First-principles data

* Cu2HgSnTe4 in I-42m, #121, uniaxial strain ε = -2.4% along [001]: SOGGA strain energy 1.701 meV per atom, uniaxial stress (tension positive) -0.747 GPa
* Mg3HgZn4Se8 in P3m1, -3% biaxial strain in the (0001) plane, other dimensions held: DFT (PBEsol) strain energy 18.95 meV per atom, half-trace of the in-plane stress tensor (compression negative) -4.264 GPa
* MgNbFeAl in F-43m, #216, with the lattice vectors of MgNbRuAl: N12 net magnetization 0.00 Bohr magnetons per atom
* La2Si2O7 in C2/m, #12, at 10 GPa: TASK median optical excitation energy 12.98 eV